[r²SCAN] NbFe4Pt5 (P4/mmm), (101) surface, 10.8 Å film: mean nearest-neighbour (NN) spacing = 2.581 Å, separation of the film's two opposite outermost atomic planes = 10.05 Å, shortest interatomic distance = 2.428 Å
[GGA-PBEsol] Ga₂PSb (C2/m), (010) slab, 3.7 Å thick: mean nearest-neighbour (NN) spacing = 2.422 Å, separation of the film's two opposite outermost atomic planes = 2.631 Å, shortest interatomic distance = 2.349 Å
[HSE] InMnCsCl₆ (P312), (11-20) slab, 6.5 Å thick: mean nearest-neighbour (NN) spacing = 2.503 Å, separation of the film's two opposite outermost atomic planes = 6.712 Å, shortest interatomic distance = 2.287 Å
[HSE] CdCsAs (P4/nmm), (100) slab, 9.2 Å thick: mean nearest-neighbour (NN) spacing = 3.010 Å, separation of the film's two opposite outermost atomic planes = 7.592 Å, shortest interatomic distance = 2.638 Å
[HSE] Al₂Ga₂P₃As (P3m1), (11-20) slab, 3.9 Å thick: mean nearest-neighbour (NN) spacing = 2.304 Å, separation of the film's two opposite outermost atomic planes = 2.562 Å, shortest interatomic distance = 2.286 Å
[r²SCAN] RuTaSi (Pnma), (010) slab, 3.8 Å thick: mean nearest-neighbour (NN) spacing = 2.455 Å, separation of the film's two opposite outermost atomic planes = 2.667 Å, shortest interatomic distance = 2.428 Å
[r²SCAN] Y2FeC2 (C2/m), (010) surface, 10.0 Å film: mean nearest-neighbour (NN) spacing = 2.093 Å, separation of the film's two opposite outermost atomic planes = 7.540 Å, shortest interatomic distance = 1.877 Å
[r²SCAN] Mo3Cr (P4/mmm), (110) surface, 6.5 Å film: mean nearest-neighbour (NN) spacing = 2.567 Å, separation of the film's two opposite outermost atomic planes = 4.322 Å, shortest interatomic distance = 2.481 Å
[r²SCAN] SrIrGaO6 (P312), (11-20) surface, 5.1 Å film: mean nearest-neighbour (NN) spacing = 1.860 Å, separation of the film's two opposite outermost atomic planes = 6.321 Å, shortest interatomic distance = 1.677 Å
[r²SCAN] InPt₂Hf₂Sb (I-42d), (110) slab, 6.7 Å thick: mean nearest-neighbour (NN) spacing = 2.696 Å, separation of the film's two opposite outermost atomic planes = 4.847 Å, shortest interatomic distance = 2.623 Å
[r²SCAN] SnNiCuAg (P2₁/m), (010) slab, 6.5 Å thick: mean nearest-neighbour (NN) spacing = 2.603 Å, separation of the film's two opposite outermost atomic planes = 4.748 Å, shortest interatomic distance = 2.486 Å
[r²SCAN] InTi₅ (P-62m), (10-10) slab, 8.7 Å thick: mean nearest-neighbour (NN) spacing = 2.769 Å, separation of the film's two opposite outermost atomic planes = 7.034 Å, shortest interatomic distance = 2.726 Å